DFT results

At the r2SCAN level, Ni$_2$RhIrAl$_4$ (R-3m, No. 166) shows an average volume per atom of 12.7 Å^3/atom.